| Compound | System | Theory | Remark | ¹⁷O quadrupole coupling constant (C_Q) [MHz] |
|---|---|---|---|---|
| underdense amorphous InGaZnO₄ of density 5.24 g/cm³ | O atom (bonded to 2 In and 1 Zn; 3.55 Å from the defect) at an O vacancy holding two H (charge 0; as two H on metals; the missing O was bonded to 2 In and 2 Zn; nearest metals In at 1.9 Å, In at 2.2 Å, Zn at 2.3 Å, Zn at 2.3 Å and Ga at 3.4 Å) | LAK on r2SCAN geometries | such values missed their lab check; a learned potential made the glass | 4.54 |